| formula | space group | case | theory | Q_Bader(Sc), q = +2 [e] |
|---|---|---|---|---|
| ferroelectric lithium niobate | #161 | Sc substituting for Li (Sc(Li)) | r2SCAN | 2.11 |